Simulation summary

compound	case	method	remark	ε(-3/-4) − E_VBM, 4H-SiC [eV]	E_C − E(-3/-4) for 4H-SiC [eV]	thermodynamic charge-state transition energy (-3/-4) measured from the valence band top of amorphous SiO₂ [eV]	separation between the amorphous SiO₂ conduction-band edge and the -3/-4 trap level, E_C − E_t [eV]
Si vacancy near the interface of SiO₂ on the polar faces of 4H-SiC (model 3)	Si-terminated (0001) 4H-SiC/SiO₂ interface 1, site 3.2 Å from it on the 4H-SiC side, bonded to 4 C	HSE06	one site in one model; one charge is only metastable; this method missed its lab check	3.31	-0.17	5.78	1.69